DFT results

LAK + defect scattering theory run on Ni₂Al₃ (P3̄m1), Ru–vacancy defect pair (Ruᵢ–V(Al)), vacancy on the 2d Al site, in a hole beside the vacant site (remark: not checked against measurements) finished: average residual resistivity per at.% over crystal directions, dilute limit = 27.9 μΩ cm per at.%
LAK on r2SCAN geometries run on amorphous gallium zinc oxide with an atomic Ga:Zn ratio of 1:2, O atom (bonded to 1 Ga and 3 Zn; 2.92 Å from the defect) at an O vacancy (charge 0; the missing O was bonded to 4 Zn; nearest metals Zn at 1.7 Å, Zn at 1.8 Å, Zn at 2.0 Å, Zn at 3.1 Å and Zn at 3.3 Å) (remark: such values missed their lab check; a learned potential made the glass) finished: NQCC C_Q for ¹⁷O = 3.38 MHz
r²SCAN run on non-crystalline In–Ga–Zn oxide with [In]:[Ga]:[Zn] = 1:1:4, O atom (bonded to 1 In, 1 Ga and 1 Zn; 2.99 Å from the defect) at an O vacancy holding one H (charge +1; as H on metal; the missing O was bonded to 1 In and 2 Zn; nearest metals Zn at 1.7 Å, Zn at 1.7 Å, Zn at 2.8 Å, In at 3.0 Å and In at 3.3 Å) (remark: such values missed their lab check; a learned potential made the glass; includes a lasting rearrangement of the glass) finished: NQCC C_Q for ¹⁷O = 3.99 MHz, EFG asymmetry parameter η = 0.11
r²SCAN run on TaN (P6̄2m), carbon trapped by the nitrogen vacancy, carbon with 5 Ta in its first coordination shell finished: closest C-Ta contact = 2.07 angstrom, d(C–V_N) with the vacancy at the nearest ideal N site = 0.01 angstrom